Simulation summary

## α-cristobalite SiO2(101) with 4.9 single silanols per nm², surface O atom (bonded to H and Si, and to Ga of the adsorbate; donating an H bond to O; 0.1 Å below the adsorbate-free surface's top heavy atom) beside the adsorbed product of the step O-GaEt2* + H2O → O-GaEt(OH)* + C2H6 (earlier: GaEt3 binds at O-H and loses Et as C2H6), coverage 0.61 per nm²
r²SCAN ΔSCF on r²SCAN+rVV10 geometries results
remark: its lab check passed, but had no case like this; the product may have lower forms
O 1s XPS peak position on a binding-energy scale zeroed at the adsorbate-free surface's vacuum level and calibrated with one measured line: 539.49 eV
O 1s binding energy shift relative to the substrate peak: 1.51 eV
O 1s CLS in the initial-state approximation, relative to the substrate peak: 1.37 eV
O 1s core-level shift from the substrate line (final-state part only): 0.14 eV